Os2Y3Ge3 (#63) was studied in PBE, where its minimum plasma energy ħω_p over all directions equals 1.73 eV, its intraband plasma frequency maximised over crystal directions equals 2.56 eV, its rms Fermi velocity equals 2.88 10⁵ m/s, its resistivity scaling figure of merit ρ0 × λ equals 35.5 10⁻¹⁶ Ω m², its product of bulk resistivity and mean free path along the most favourable axis equals 24.3 10⁻¹⁶ Ω m² and its ρλ along the worst axis equals 47.1 10⁻¹⁶ Ω m².
alpha-germanium(II) telluride was studied in r2SCAN+rVV10, where its wavenumber of the lowest optical phonon at the Γ point equals 98 cm^-1 and its highest phonon frequency at Γ with the non-analytical term correction equals 169 cm^-1.
TlCrO2 (R-3m) was studied in r2SCAN+U+rVV10, where its cell volume per atom equals 12.9 Å3/atom.
scandium(II) chloride (#160) was studied in PBEsol, where its E_f equals -2.02 eV atom⁻¹.